Calculated properties

Formula, System, Method, Remark, Ground-state partial charge on C from Bader analysis [e], "net Bader charge of the core-ionized carbon atom, core-hole charge included [e]", Adsorbate's uptake of Bader electrons in response to core ionisation (overstates the charge transfer), Range of initial-state C 1s core-level shifts among like atoms (max − min) [eV]
α-cristobalite SiO2(101) slab with single (Q3) silanols at a coverage of 4.9 nm⁻², "C atom (in C6H19GaN3; bonded to 3 H and N; C-N 1.44 Å; one of 4 alike) of reacted Ga(NMe2)3 (turned into C6H19GaN3 (with H from the slab, on O)), surface coverage 0.61 nm⁻²", r²SCAN on r²SCAN+rVV10 geometries, other products may be lower, 0.38, -0.71, 0.09, 0.54